Simulation summary

At the LC-ωPBE-D3(BJ)/SMD//B3LYP-D4 with no outer waters level, the aqueous conversion of [Ce(SO3)(H2O)7]⁺ (capped square antiprismatic, doublet, ligand bound by 2 O) to [Ce(SO3)(H2O)8]⁺ (tricapped trigonal prismatic, doublet, ligand bound by 1 O) (balanced by liquid water; ligand, in any protonation state: sulfite) (remark: not checked against measurements) shows a standard Gibbs free energy change at 25 °C of 18.1 kJ/mol. At the r²SCAN level, an O atom (neighbours Ga at 1.82 Å (which has 4 O), Zn at 1.91 Å (4 O), Zn at 2.04 Å (4 O)) in amorphous Ga-Zn mixed oxide with a molar Ga-to-Zn ratio of 1:1 (quenched structure 7, no defects) (remark: not checked against measurements; a learned potential made the glass) shows an initial-state contribution to the O 1s binding energy shift from the average over O atoms in the defect-free film of -0.46 eV. According to r²SCAN ΔSCF, an arsenic-on-nitrogen substitution adjacent to a boron-on-gallium substitution in gallium(III) nitride (charge +2, atom: N with 1 B at 1.55 Å, 1 As at 2.10 Å and 2 Ga at 2.11 to 2.12 Å, 1.6 Å from the defect) (remark: such values missed their lab check) has a N 1s core-level shift relative to the perfect crystal of 1.73 eV, an initial-state component of the nitrogen 1s XPS chemical shift, referenced to the defect-free host of 2.15 eV and a final-state contribution to the N 1s core-level shift relative to the perfect crystal of -0.42 eV. At the rev-vdW-DF2 level, the band of the symmetric C-H stretch of CH3 bonded to N (5 modes per cell) at the reacting site after the step La-O-H* + Hf(NMe2)4 → La-O-Hf(NMe2)3* + HNMe2 (earlier: LaCp3 binds at O-H and loses Cp as CpH, then H2O replaces the grafted group's Cp with OH, releasing CpH (twice)) on hydroxylated (101) face of α-cristobalite SiO2 with 4.9 OH nm⁻² present as single silanols (cell area 1.6 nm²) (remark: such values missed their lab check in r2SCAN+rVV10; other bonds also changed, which the equation doesn't show; the product may have lower forms) shows a harmonic vibrational frequency (intensity-weighted average) of 2851 cm-1. At the ωB97M-V//ωB97X-D3(BJ) level, the pre-reaction complex of the gas-phase oxidative addition RuH2(PF3)3 + SiH2Cl2 → RuH3(SiHCl2)(PF3)3 (spin singlet) (remark: not checked against measurements) shows a H − H(separated reactants) at 298 K of -76.3 kJ/mol. According to HSE06//r²SCAN+rVV10, the reaction O(surface) + 2 HF(g) → 2 F(surface) + H2O(g) on anatase TiO2(001), initially without adsorbates, modified by swapping 5.5 O per square nanometre for 2 F apiece (1.28 nm² surface cell) (remark: not checked against measurements; the starting surface has a lower form) has an average reaction energy from zero to this coverage of -1.85 eV and an average ΔE of reaction over the coverage range from 3.1 per nm² to the present coverage of -1.13 eV. According to r²SCAN, Ge on Al's site in PtAl2 in Fm-3m (remark: not checked against measurements) has a solution energy of Ge relative to bulk Ge and bulk Al of 0.80 eV. At the LAK on r²SCAN geometries level, an O atom (bonded to 1 In and 2 Ga; 3.09 Å from the defect) at an O vacancy (charge 0; the missing O was bonded to 2 In and 1 Ga; nearest metals Zn at 1.5 Å, Ga at 1.8 Å, In at 2.2 Å, In at 2.4 Å and In at 3.7 Å) in amorphous InGaZnO_x (In/Ga/Zn molar ratio 1/2/1) (remark: such values missed their lab check; a learned potential made the glass) shows a C_Q (e²qQ/h) of ¹⁷O of 5.45 MHz. According to HSE06 on r²SCAN geometries, an O atom (bonded to 2 In and 1 Ga; 2.37 Å from the defect) at interstitial H (charge -1; as H on metal; nearest metals Ga at 1.7 Å, In at 2.0 Å, Ga at 2.6 Å, In at 3.6 Å and Ga at 3.7 Å) in amorphous In-Ga mixed oxide with a molar In-to-Ga ratio of 3:1 (remark: such values missed their lab check; a learned potential made the glass; usually not the lowest form at this charge) has a C_Q (e²qQ/h) of ¹⁷O of 6.02 MHz. At the HSE06 on r²SCAN geometries level, an In atom (bonded to 5 O; to 6 O without the defect; 3.66 Å from the defect) at interstitial H (charge -1; as a hydroxyl; nearest metals In at 2.5 Å, In at 2.6 Å, In at 2.8 Å, In at 2.9 Å and In at 3.3 Å) in In2O3 in the amorphous phase (remark: such values missed their lab check, which had only other elements; a learned potential made the glass; it may ionize in a larger cell; metals trap two of the electrons, and in HSE06 such forms are almost never as stable as charge +1; the sign means little, as η is near 1) shows a C_Q (e²qQ/h) of ¹¹⁵In of 215 MHz. According to r²SCAN+rVV10//rev-vdW-DF2, SiBrN(CH3)2* → SiN(CH3)2* + Br* on Si-terminated HfSi(210) (b < c < a) (remark: not checked against measurements) has a reaction energy with each species adsorbed separately of -0.28 eV. According to r²SCAN, Ge impurity at the bcc-Mo Σ11(113)[1-10] STGB (replacing Mo at the most open boundary site, coverage of one solute atom per 0.99 nm²) (remark: this method missed its lab check) has an E_seg relative to a substitutional site in bulk Mo (negative if bound) of -0.04 eV. According to transition-state theory with Eckart tunneling on PBE0-D3(BJ)//ωB97X-D3(BJ), the gas-phase protolysis SiF2(CH3)(N(CH3)2) + HF → SiF3N(CH3)2 + CH4 (remark: the same calculation in ωB97M-V missed its lab check on rates) has a log10(k_∞/cm³ molecule⁻¹ s⁻¹) at 100 °C of -31.5, a log10(k_∞/cm³ molecule⁻¹ s⁻¹) at 200 °C of -27.8, a log10(k_∞/cm³ molecule⁻¹ s⁻¹) at 300 °C of -25.4 and a log10(k_∞/cm³ molecule⁻¹ s⁻¹) at 400 °C of -23.7. At the r²SCAN+rVV10 level, one Cd atom on free-standing monolayer GaSe with one Se vacancy in the upper face (where it lands from above) (remark: this method missed its lab check) shows a signed height from the midplane of the layer, positive above of 4.61 angstrom. According to RPBE//r²SCAN+rVV10, the reaction HF(g) → F(surface) + 1/2 H2(g) on F adsorbed on clean Ag(100), coverage 0.8 nm⁻² (1.33 nm² surface cell) (remark: r2SCAN+rVV10 missed its lab check) has an average reaction energy from zero to this coverage of 0.37 eV. According to HSE, a C₃≡Si• defect near the nitrided SiO2/4H-SiC interface on the (0001) and (000-1) faces (0.7 Å into the 4H-SiC from interface 1, the Si face, (0001), of 4H-SiC against nitrided SiO2, total charge 0, reaction: Si• + HCl → Si-Cl + H) (remark: one path at one site in one model; not checked against measurements) has an energy change from the isolated neutral dangling bond and gaseous HCl to the initial state of 0.95 eV, a ΔE_TS vs. DB⁰ + HCl(g) of 1.20 eV, a final-state energy on the reaction path, measured from the unreacted neutral dangling bond and isolated HCl of 0.61 eV and a ΔE_rxn (separated reactants → separated products) of 0.40 eV.